DFT results

According to HSE06, vanadium (V, which isn't a vacancy) on Si's site next to a vacancy of C in 4H-SiC (space group P63mc) (4H polytype, charge +2, spin 1/2, on the hexagonal site of C and the quasi-cubic site of Si, about Cs symmetry) has a net spin on all the C atoms of -0.09 electrons, a net spin on all the Si atoms of 0.03 electrons and a net spin on all the V atoms of 1.06 electrons.
At the PBEsol on HSE06 geometries level, C on Si's site next to Hf on Si's site in beta-Si3N4 (space group P63/m) (charge -1, spin 1/2, about Cs symmetry) shows a net spin on all the C atoms of 0.54 electrons, a net spin on all the Hf atoms of 0.04 electrons, a net spin on all the N atoms of 0.27 electrons and a net spin on all the Si atoms of 0.15 electrons.
According to PBEsol on HSE06 geometries, C on O's site next to C on O's site in β-Ga2O3 (space group C2/m) (charge +1, spin 1/2, on the O site with 3 Ga at a mean 1.91 Å and the O site with 3 Ga at a mean 1.91 Å, about Ci symmetry) has a net spin on all the C atoms of 0.44 electrons, a net spin on all the Ga atoms of 0.31 electrons and a net spin on all the O atoms of 0.25 electrons.